{"formula": "Nb2CoAl3", "sg": "Pmna", "xc": "r2SCAN", "enthalpy of formation [eV/atom]": -0.5}
{"formula": "Sr4AcAsSe4", "sg": "I4/mmm", "xc": "r2SCAN+rVV10", "enthalpy of formation [eV/atom]": -2.3}
{"formula": "AlBa₂NaO₄", "sg": "P2₁3", "xc": "r2SCAN", "enthalpy of formation [eV/atom]": -2.8}
{"formula": "SrPr2Sc2O7", "sg": "Cmc21", "xc": "r2SCAN+rVV10", "enthalpy of formation [eV/atom]": -3.7}
{"formula": "barite-type strontium sulfate", "xc": "HSE06", "enthalpy of formation [eV/atom]": -2.3, "experiment": "formation enthalpy -1453.1 kJ/mol (298 K)"}
{"formula": "zinc uranate", "sg": "P2/c", "xc": "r2SCAN", "enthalpy of formation [eV/atom]": -2.7}
{"formula": "Cs₁₂O₃Te₂", "sg": "Pm", "xc": "r2SCAN", "enthalpy of formation [eV/atom]": -1.0}
{"formula": "InDyS₂", "sg": "R3̄m", "xc": "r2SCAN+rVV10", "enthalpy of formation [eV/atom]": -1.6}
{"formula": "lanthana", "sg": "P6₃mc", "xc": "r2SCAN+rVV10", "enthalpy of formation [eV/atom]": -3.6, "experiment": "La2O3 (hexagonal, P-3m1): formation enthalpy -428.7 kcal/mol, or -3.718 eV/atom (298.15 K)"}
{"formula": "Ga₃RbTe₄", "sg": "P2/m", "xc": "r2SCAN+rVV10", "enthalpy of formation [eV/atom]": -0.6}
{"formula": "NaCl-type PaAs", "xc": "PBEsol", "enthalpy of formation [eV/atom]": -1.0}
{"formula": "lithium indium oxide", "sg": "Pnma", "xc": "r2SCAN+rVV10", "enthalpy of formation [eV/atom]": -2.0}
{"formula": "NbLi₂CsS₄", "sg": "Ama2", "xc": "r2SCAN", "enthalpy of formation [eV/atom]": -1.4}
{"formula": "CsZr6Si6Te4Se2I", "sg": "Cmcm", "xc": "r2SCAN+rVV10", "enthalpy of formation [eV/atom]": -1.1}
{"formula": "orthorhombic aluminum tungstate", "xc": "r2SCAN", "enthalpy of formation [eV/atom]": -2.6}
{"formula": "orthorhombic Bi2Se3", "sg": "Pnma", "xc": "optB88-vdW", "enthalpy of formation [eV/atom]": -0.4, "experiment": "Bi2Se3 (R-3m): formation enthalpy -140.2 kJ/mol"}
{"formula": "Si5As6O25", "sg": "P1", "xc": "r2SCAN", "enthalpy of formation [eV/atom]": -1.9}
{"formula": "Ta₄SbSe", "sg": "Pmma", "xc": "r2SCAN", "enthalpy of formation [eV/atom]": -0.3}
{"formula": "Ga₄Mg₇PbAg₄Se₁₆", "sg": "P1", "xc": "HSEsol", "enthalpy of formation [eV/atom]": -0.9}
{"formula": "Sc5O2N3", "sg": "C2/m", "xc": "r2SCAN", "enthalpy of formation [eV/atom]": -2.7}
{"formula": "PtSbAs", "sg": "P2₁3", "xc": "r2SCAN", "enthalpy of formation [eV/atom]": -0.5}
{"formula": "In₂₀Au₅Rh₅LiNa", "sg": "Cm", "xc": "r2SCAN", "enthalpy of formation [eV/atom]": -0.4}
{"formula": "Sr3Bi2Al2O3", "sg": "P-62c", "xc": "r2SCANh", "enthalpy of formation [eV/atom]": -2.2}
{"formula": "MgY₈CaSi₆O₂₆", "sg": "P3", "xc": "r2SCAN", "enthalpy of formation [eV/atom]": -3.5}
{"formula": "VSi₂O₆", "sg": "P1̄", "xc": "r2SCAN+U", "enthalpy of formation [eV/atom]": -2.8}
{"formula": "praseodymium aluminate", "sg": "R3̄c", "xc": "r2SCAN", "enthalpy of formation [eV/atom]": -3.6}
{"formula": "Ir₂AlO₆", "sg": "P4₂/mnm", "xc": "r2SCAN", "enthalpy of formation [eV/atom]": -1.6}
{"formula": "Nb₂Sn₂O₇", "sg": "P2₁", "xc": "r2SCAN+rVV10", "enthalpy of formation [eV/atom]": -2.3}
{"formula": "LiBiO₄H₂", "sg": "P2₁/c", "xc": "r2SCAN+rVV10", "enthalpy of formation [eV/atom]": -1.3}
{"formula": "MgCs₂Te₂", "sg": "P4̄m2", "xc": "r2SCAN+rVV10", "enthalpy of formation [eV/atom]": -1.1}
{"formula": "Pt₂AgSe₄", "sg": "P2/m", "xc": "r2SCAN", "enthalpy of formation [eV/atom]": -0.4}
{"formula": "GaPt₂O₆", "sg": "P4₂/mnm", "xc": "r2SCAN", "enthalpy of formation [eV/atom]": -1.0}